First-principles data

dissociation of adsorbed CH3CH2I to adsorbed CH3CHI and H on Mo(110) with 2.3 preadsorbed acetylacetonate ligands per nm², 1.75 nm² cell, acac: acetylacetonate
functional: RPBE//rev-vdW-DF2
remark: an adsorbed state may be short-lived; the layer has a lower arrangement that the search missed
reverse activation barrier from the separately adsorbed products: 0.75 eV